Computed values

crystal, case, method, net spin on the atom (in its Voronoi cell) [electrons]
diamond cubic silicon, "pair made of a substitutional antimony impurity and carbon in an interstitial position, charge +2, spin 1/2, about Cs symmetry, nucleus: Si with 1 C at 1.82 Å, 2 Si at 2.33 Å and 1 Sb at 2.68 Å, 1.82 Å from the atom with the most spin", DD-PBE0 on HSE06 geometries, 0.017